Relaxed structures from a DFT study of C on As's site at the Al core of the 90° Shockley partial in AlAs (F-43m)

They can include metastable forms and reference structures, such as a clean host or a free molecule. Learned potentials proposed many of the starting structures, and made any amorphous part.

The defect in the dipole's cell (Al288As287C, charge +2, net moment 1 μB), relaxed in r2SCAN:
576
Lattice="19.6482 -19.728 0.0167 22.0094 19.728 -0.0284 0 0 16.0645" pbc="T T T"
As 10.992 -10.272 0.018
As 17.984 -10.272 0.008
Al 20.308 -9.454 0.005
As 20.344 -6.991 0.012
As 27.231 -7.006 0.006
Al 15.719 -6.154 0.006
Al 22.665 -6.168 0.009
Al 29.54 -6.218 0.025
As 15.845 -3.691 0.007
As 22.792 -3.702 0.009
As 29.606 -3.75 0.021
Al 18.21 -2.872 0.012
Al 25.114 -2.867 -0.002
As 18.534 -0.424 0.013
Al 20.871 0.42 -0.006
As 35.486 2.832 0.004
As 21.179 2.871 0.004
Al 23.515 3.711 -0.001
Al 16.669 3.765 0.005
As 30.653 6.113 0.036
As 16.748 6.203 0.014
As 23.63 6.17 0.002
Al 12.159 7.007 -0.005
Al 19.05 7.005 0.006
Al 25.962 6.985 0.004
Al 32.992 6.965 0
As 12.158 9.438 -0.003
As 19.068 9.456 0.008
As 26 9.452 -0.003
Al 14.462 10.226 0.035
Al 21.37 10.285 -0.005
Al 28.327 10.273 0.005
As 21.332 12.747 -0.013
As 28.302 12.745 -0.015
Al 16.725 13.485 -0.002
Al 23.639 13.571 -0.02
Al 30.637 3.63 0.098
As 14.434 12.67 0.077
Al 31.924 -3.02 0.231
Al 13.972 0.632 0.285
As 32.48 -0.611 0.742
Al 11.656 0.657 1.429
As 34.784 -0.616 1.743
As 12.261 -3.584 1.896
As 28.846 -0.475 1.945
Al 24.358 0.425 1.941
Al 39.349 0.435 1.944
As 10.974 2.969 1.94
Al 6.506 3.761 1.904
As 22.035 19.313 1.94
As 17.013 -16.84 1.995
Al 19.332 -16.015 1.988
As 19.194 -13.561 2.003
As 26.081 -13.53 1.986
Al 14.487 -12.765 2.015
Al 21.504 -12.741 1.997
As 14.48 -10.28 2.014
As 21.463 -10.284 2.006
As 28.341 -10.264 2.004
Al 16.819 -9.452 2.018
Al 23.775 -9.473 1.999
Al 30.656 -9.513 2.017
Al 9.827 -9.41 2.026
As 30.646 -7.083 2.021
As 16.857 -6.979 2.027
As 23.797 -7.011 2.009
As 9.84 -6.909 2.009
Al 19.199 -6.165 2.022
Al 26.101 -6.189 2.01
Al 12.193 -6.08 1.968
As 5.036 -3.674 2.009
As 19.327 -3.7 2.031
As 26.196 -3.726 2.006
Al 35.154 -3.048 2.015
Al 21.671 -2.868 2.015
Al 28.502 -2.935 2.019
Al 7.359 -2.821 2.027
Al 14.706 -2.83 2.004
As 22.001 -0.415 1.997
Al 4.636 0.44 2.008
As 4.251 2.877 1.976
As 17.74 2.871 2.017
As 24.683 2.875 1.998
Al 34.208 3.584 2.017
Al 20.054 3.704 2.016
Al 27.054 3.678 2.004
Al 13.242 3.832 1.983
As 27.138 6.148 2.008
As 34.156 6.081 1.999
As 20.171 6.162 2.015
As 13.3 6.256 2.016
Al 8.718 7.031 1.963
Al 15.613 7.003 2.024
Al 22.483 6.997 2.011
Al 29.485 6.956 2.047
As 15.618 9.442 2.038
As 29.514 9.445 2.015
As 22.521 9.46 2.006
Al 17.915 10.259 2.018
Al 24.838 10.285 2.004
As 17.876 12.712 2.016
As 24.812 12.753 1.993
Al 20.166 13.552 1.998
Al 27.131 13.583 1.995
As 20.052 16.012 1.979
Al 22.339 16.855 1.968
Al 32.938 -6.303 2.127
As 7.03 -0.355 2.072
As 15.216 -0.422 2.111
Al 17.51 0.415 2.061
As 31.77 2.781 2.154
As 32.895 -3.868 2.269
Al 31.079 0.411 2.477
As 11.671 -0.378 3.727
Al 11.158 -2.792 3.949
As 38.136 -0.419 3.896
Al 27.694 0.413 3.901
Al 35.751 0.419 3.875
As 20.467 -16.85 4.008
Al 22.761 -16.012 4.008
As 15.693 -13.566 4.016
As 22.642 -13.564 4.013
Al 18.022 -12.745 4.014
Al 24.937 -12.744 4.011
As 10.991 -10.276 4.03
As 17.991 -10.281 4.019
As 24.895 -10.298 4.018
Al 20.315 -9.463 4.018
Al 27.191 -9.488 4.016
Al 13.319 -9.412 4.016
As 27.187 -7.051 4.021
As 20.348 -7.001 4.023
As 13.34 -6.918 4.004
Al 29.502 -6.337 4.029
Al 22.67 -6.182 4.02
Al 15.701 -6.13 4.035
Al 8.677 -6.041 4.023
As 29.492 -3.918 4.012
As 36.293 -3.769 4.045
As 22.788 -3.718 4.019
As 8.698 -3.518 4.016
Al 3.798 -2.878 4.007
Al 18.186 -2.857 4.037
Al 25.104 -2.884 4.012
As 3.466 -0.423 3.973
As 25.389 -0.426 3.984
Al 1.137 0.428 3.972
Al 20.901 0.42 4.039
As 28.209 2.837 4.034
As 14.302 2.877 3.981
As 21.188 2.873 4.022
As 35.475 2.862 4.001
As 7.596 3.035 3.989
Al 16.614 3.694 4.023
Al 23.524 3.707 4.009
Al 37.824 3.701 3.975
Al 9.886 3.833 3.953
As 16.716 6.15 4.031
As 23.642 6.171 4.014
As 9.863 6.26 3.972
Al 12.164 7.037 4.02
Al 19.024 6.973 4.023
Al 25.973 6.994 4.013
Al 32.992 6.956 4.014
As 19.055 9.43 4.022
As 12.154 9.467 4.025
As 26.019 9.468 4.009
Al 21.357 10.268 4.015
Al 28.349 10.306 4.016
As 21.32 12.729 4.006
As 28.355 12.797 3.999
Al 16.729 13.502 4.032
Al 23.624 13.556 3.998
As 23.506 16.017 3.981
Al 18.89 16.854 3.977
As 15.799 -3.659 4.054
As 18.55 -0.411 4.101
Al 14.032 0.419 4.081
Al 7.952 0.645 4.137
Al 30.622 3.624 4.149
As 30.648 6.107 4.078
Al 14.471 10.217 4.053
As 14.454 12.65 4.094
Al 31.703 -3.043 4.271
As 31.185 -0.625 4.805
Al 10.483 0.656 5.565
As 28.872 -0.621 5.782
As 34.815 -0.48 5.916
Al 39.307 0.424 5.919
As 22.012 19.315 5.941
As 16.988 -16.849 6.019
Al 19.313 -16.023 6.027
As 19.182 -13.567 6.028
As 26.078 -13.527 6.035
Al 14.522 -12.725 6.026
Al 21.495 -12.748 6.03
As 14.496 -10.252 6.021
As 21.454 -10.291 6.032
As 28.343 -10.264 6.026
Al 23.766 -9.483 6.037
Al 9.827 -9.414 6.038
Al 16.833 -9.445 6.026
As 16.871 -6.98 6.029
As 23.782 -7.024 6.036
As 9.837 -6.915 6.034
Al 19.208 -6.166 6.031
Al 26.087 -6.219 6.034
Al 12.185 -6.075 6.027
As 26.157 -3.767 6.03
As 5.016 -3.698 6.01
As 19.336 -3.706 6.033
As 12.239 -3.578 6.031
Al 28.466 -3.042 6.01
Al 21.678 -2.873 6.029
Al 35.131 -2.944 6.034
Al 7.333 -2.84 6.008
As 6.83 -0.406 6.03
As 22.014 -0.422 6.041
Al 4.516 0.44 5.994
Al 24.339 0.436 6.012
As 4.242 2.886 6.006
As 17.716 2.867 6.042
As 24.667 2.884 6.024
As 10.96 2.997 5.967
Al 20.043 3.693 6.029
Al 27.025 3.7 6.02
Al 34.287 3.695 6.043
Al 13.278 3.751 6.007
As 13.287 6.193 6.017
As 20.164 6.154 6.03
As 27.128 6.164 6.028
As 34.204 6.16 6.019
Al 8.72 7.026 5.997
Al 15.595 6.98 6.041
Al 22.48 6.987 6.022
As 22.517 9.45 6.021
As 29.509 9.458 6.031
Al 17.911 10.239 6.031
Al 24.835 10.273 6.016
As 17.881 12.689 6.028
As 24.804 12.739 6.005
Al 20.162 13.552 6.012
Al 27.122 13.565 6.002
As 20.045 16.015 5.99
Al 22.331 16.856 5.986
Al 30.652 -9.493 6.052
As 30.645 -7.058 6.058
Al 32.947 -6.295 6.114
Al 14.656 -2.798 6.077
Al 17.348 0.423 6.091
Al 6.505 3.764 6.072
Al 29.473 6.976 6.062
As 15.61 9.424 6.059
As 32.913 -3.856 6.198
As 14.942 -0.344 6.214
As 31.951 2.835 6.17
Al 32.6 0.455 6.484
As 10.177 -0.422 7.757
Al 27.935 0.419 7.917
Al 35.97 0.397 7.879
As 20.49 -16.848 8.039
As 15.689 -13.559 8.037
As 22.652 -13.566 8.04
Al 18.017 -12.736 8.038
As 10.992 -10.272 8.048
As 17.984 -10.272 8.039
As 24.915 -10.294 8.049
Al 20.308 -9.455 8.039
Al 27.212 -9.463 8.04
Al 13.326 -9.429 8.034
As 20.344 -6.991 8.043
As 27.232 -7.008 8.044
As 13.362 -6.946 8.019
Al 15.718 -6.153 8.039
Al 22.665 -6.168 8.04
Al 8.606 -6.136 8.045
As 36.283 -3.797 8.022
As 8.515 -3.664 8.046
As 15.841 -3.691 8.041
As 22.792 -3.703 8.04
Al 3.815 -2.871 8.024
Al 18.207 -2.873 8.045
Al 25.114 -2.867 8.03
Al 10.842 -2.814 7.951
As 3.454 -0.419 8.018
As 25.549 -0.419 7.96
As 38.277 -0.435 7.96
Al 1.108 0.424 8.003
Al 20.869 0.419 8.031
Al 7.912 0.488 8.022
As 35.486 2.831 8.035
As 21.178 2.87 8.038
As 28.241 2.859 8.005
Al 23.513 3.709 8.031
Al 37.813 3.707 8.008
Al 9.853 3.806 7.99
As 9.848 6.237 8.004
As 23.629 6.168 8.034
Al 12.155 6.999 8.024
Al 19.045 7.001 8.041
Al 25.961 6.983 8.037
Al 32.993 6.965 8.03
As 12.156 9.432 8.03
As 25.999 9.449 8.03
As 19.064 9.452 8.043
Al 21.366 10.28 8.03
Al 28.326 10.27 8.039
As 21.326 12.741 8.022
As 28.299 12.741 8.018
Al 16.724 13.483 8.03
Al 23.632 13.563 8.014
As 23.517 16.025 7.997
Al 18.889 16.829 8.003
Al 22.799 -16.018 8.063
Al 24.954 -12.754 8.066
Al 29.54 -6.219 8.062
As 29.607 -3.75 8.055
As 18.532 -0.425 8.056
As 7.607 2.924 8.105
As 14.36 3.023 8.06
Al 30.637 3.63 8.129
Al 16.66 3.762 8.054
As 30.653 6.114 8.067
As 16.743 6.2 8.052
Al 14.459 10.223 8.067
As 14.433 12.667 8.11
Al 31.924 -3.021 8.265
Al 13.946 0.627 8.32
As 32.482 -0.611 8.774
Al 11.601 0.706 9.4
As 34.786 -0.619 9.776
As 12.246 -3.554 9.924
As 16.995 -16.845 10.034
Al 19.309 -16.015 10.035
As 19.186 -13.56 10.041
Al 14.485 -12.765 10.046
Al 21.498 -12.739 10.046
As 14.48 -10.28 10.044
As 21.458 -10.281 10.043
As 28.34 -10.283 10.045
Al 16.818 -9.452 10.049
Al 23.766 -9.458 10.044
As 23.793 -7 10.045
As 9.845 -6.917 10.043
Al 26.1 -6.186 10.045
Al 12.189 -6.059 9.999
As 5.034 -3.668 10.044
As 26.196 -3.723 10.039
Al 35.153 -3.051 10.048
Al 21.67 -2.867 10.045
Al 14.697 -2.832 10.036
As 28.847 -0.475 9.977
As 22.003 -0.415 10.03
Al 4.561 0.448 10.022
Al 24.36 0.426 9.973
Al 39.337 0.431 9.985
As 24.685 2.875 10.029
As 10.888 2.976 10.014
Al 34.205 3.583 10.047
Al 27.056 3.678 10.036
Al 13.175 3.822 10.042
As 27.139 6.148 10.041
As 34.154 6.08 10.03
As 20.17 6.16 10.048
Al 8.704 7.008 10.028
Al 22.482 6.996 10.043
As 29.515 9.444 10.048
As 22.521 9.459 10.039
Al 24.838 10.285 10.036
As 17.87 12.706 10.049
As 24.813 12.754 10.025
Al 20.16 13.546 10.032
Al 27.132 13.586 10.025
As 20.045 16.006 10.013
Al 22.33 16.849 10.004
As 22.018 19.305 9.989
As 26.094 -13.609 10.064
Al 30.651 -9.525 10.052
Al 9.831 -9.415 10.059
As 30.645 -7.092 10.055
As 16.858 -6.98 10.058
Al 19.198 -6.165 10.053
As 19.327 -3.701 10.061
Al 28.503 -2.934 10.052
Al 7.353 -2.803 10.091
As 15.191 -0.424 10.146
As 6.956 -0.323 10.108
Al 17.493 0.412 10.1
As 4.333 2.897 10.056
As 17.741 2.867 10.056
Al 20.055 3.701 10.051
As 13.283 6.243 10.05
Al 15.597 6.993 10.059
Al 29.486 6.955 10.079
As 15.608 9.432 10.072
Al 17.907 10.252 10.052
Al 32.934 -6.309 10.16
As 31.769 2.781 10.185
As 32.894 -3.872 10.301
Al 6.674 3.659 10.328
Al 31.08 0.411 10.508
As 11.55 -0.334 11.779
As 38.129 -0.426 11.936
Al 27.696 0.414 11.933
Al 35.746 0.417 11.911
As 20.458 -16.854 12.042
Al 22.757 -16.031 12.04
As 15.686 -13.566 12.049
As 22.648 -13.572 12.046
Al 18.014 -12.742 12.048
Al 24.95 -12.74 12.042
As 24.891 -10.293 12.05
Al 27.189 -9.489 12.048
Al 13.319 -9.41 12.045
As 13.34 -6.914 12.029
As 29.492 -3.92 12.044
As 8.713 -3.531 12.039
Al 3.795 -2.874 12.04
Al 25.104 -2.881 12.044
Al 11.155 -2.776 11.991
As 3.462 -0.425 12.023
As 25.391 -0.424 12.016
Al 1.133 0.425 12.015
Al 7.499 1.098 12.013
As 14.283 2.875 12.014
As 35.465 2.859 12.035
C 7.595 3.028 12.009
Al 9.489 3.653 11.96
Al 23.529 3.707 12.041
Al 37.81 3.7 12.009
As 9.815 6.12 12.01
As 23.643 6.172 12.046
Al 12.106 6.972 12.048
Al 25.974 6.995 12.046
Al 32.993 6.953 12.046
As 26.02 9.47 12.041
Al 21.356 10.266 12.047
Al 28.35 10.307 12.048
As 21.32 12.727 12.038
As 28.355 12.799 12.03
Al 23.625 13.555 12.031
As 23.505 16.014 12.014
Al 18.884 16.847 12.011
As 10.994 -10.281 12.061
As 17.986 -10.279 12.052
Al 20.309 -9.459 12.051
As 27.187 -7.052 12.054
As 20.346 -6.998 12.055
Al 29.502 -6.339 12.061
Al 22.664 -6.172 12.053
Al 8.678 -6.052 12.051
Al 15.703 -6.131 12.066
As 36.287 -3.779 12.078
As 15.8 -3.661 12.083
As 22.786 -3.71 12.051
Al 18.187 -2.86 12.068
As 18.547 -0.414 12.13
Al 13.984 0.419 12.093
Al 20.9 0.419 12.07
As 28.21 2.838 12.066
As 21.195 2.871 12.053
Al 16.603 3.69 12.053
As 16.711 6.146 12.062
As 30.649 6.107 12.111
Al 19.021 6.97 12.054
As 12.128 9.416 12.057
As 19.053 9.427 12.054
Al 14.446 10.19 12.085
As 14.442 12.629 12.126
Al 16.718 13.489 12.065
Al 30.623 3.624 12.181
Al 31.703 -3.045 12.304
As 31.185 -0.625 12.836
Al 6.686 3.667 13.693
As 28.872 -0.621 13.813
Al 10.948 0.661 13.878
As 10.893 3.041 13.948
As 16.976 -16.852 14.048
Al 19.298 -16.024 14.049
As 26.099 -13.605 14.017
Al 21.492 -12.747 14.048
As 5.045 -3.665 14.036
Al 28.466 -3.041 14.041
Al 7.363 -2.792 13.99
As 34.812 -0.482 13.951
As 6.965 -0.304 13.957
Al 24.34 0.437 14.044
Al 39.309 0.422 13.955
Al 4.57 0.458 14.012
As 4.344 2.905 13.984
Al 13.242 3.774 14.014
As 13.28 6.205 14.046
Al 8.708 7.012 13.997
Al 24.842 10.283 14.048
As 24.817 12.754 14.037
Al 20.162 13.551 14.043
Al 27.138 13.587 14.033
As 20.045 16.015 14.023
Al 22.333 16.855 14.019
As 22.017 19.313 13.984
As 19.178 -13.566 14.057
Al 14.519 -12.725 14.059
As 14.495 -10.252 14.051
As 21.45 -10.288 14.061
As 28.342 -10.276 14.052
Al 23.758 -9.469 14.058
Al 30.647 -9.502 14.079
Al 9.83 -9.42 14.069
Al 16.832 -9.445 14.06
As 30.643 -7.065 14.088
As 16.871 -6.98 14.061
As 23.778 -7.013 14.065
As 9.841 -6.921 14.062
Al 32.944 -6.3 14.145
Al 19.208 -6.166 14.064
Al 26.085 -6.215 14.063
Al 12.189 -6.083 14.056
As 26.157 -3.763 14.061
As 19.337 -3.706 14.065
As 12.246 -3.584 14.059
Al 21.678 -2.872 14.062
Al 35.129 -2.947 14.067
Al 14.66 -2.803 14.107
As 22.016 -0.421 14.072
Al 17.344 0.425 14.115
As 17.723 2.867 14.063
As 24.669 2.885 14.057
Al 20.05 3.694 14.056
Al 27.027 3.7 14.053
Al 34.283 3.695 14.078
As 20.168 6.156 14.06
As 27.129 6.165 14.06
As 34.202 6.159 14.053
Al 15.594 6.981 14.07
Al 22.484 6.991 14.053
Al 29.473 6.976 14.095
As 15.606 9.423 14.089
As 22.523 9.456 14.052
As 29.51 9.458 14.063
Al 17.909 10.238 14.061
As 17.879 12.688 14.06
As 32.912 -3.86 14.23
As 14.925 -0.344 14.225
As 31.949 2.834 14.204
Al 32.598 0.454 14.517
As 10.205 -0.459 15.87
Al 27.934 0.419 15.95
Al 35.969 0.398 15.911
As 7.617 2.942 15.924
As 20.501 -16.848 16.037
Al 22.81 -16.02 16.015
Al 24.957 -12.755 16.02
As 13.366 -6.954 16.048
As 8.52 -3.66 16.043
Al 10.866 -2.86 15.997
As 3.521 -0.404 16.048
As 25.548 -0.419 15.992
As 38.275 -0.434 15.994
Al 1.149 0.427 16.025
Al 7.945 0.519 16.043
As 28.24 2.859 16.039
As 14.37 3.027 16.048
Al 37.814 3.708 16.041
Al 9.866 3.813 16.029
As 9.854 6.243 16.018
As 23.531 16.034 16.026
Al 18.891 16.83 16.035
As 15.689 -13.558 16.069
As 22.656 -13.568 16.051
Al 18.017 -12.735 16.067
As 24.916 -10.295 16.051
Al 27.211 -9.46 16.058
Al 13.327 -9.434 16.065
Al 8.608 -6.134 16.064
As 36.284 -3.795 16.055
Al 3.832 -2.861 16.052
